DFT results

Task: estimate the transition-state theory on RPBE with r2SCAN+rVV10's prefactor result for a lone P ad-atom on W(100) (remark: the same calculation in r2SCAN+rVV10 missed its lab check on barriers).
Answer: rate per path of hopping in the second easiest direction (25 °C) 4.8e-16 s⁻¹, rate per path of hopping in the second easiest direction (100 °C) 2.3e-10 s⁻¹, rate per path of hopping in the second easiest direction (250 °C) 0.00066 s⁻¹ and rate per path of hopping in the second easiest direction (400 °C) 2.6 s⁻¹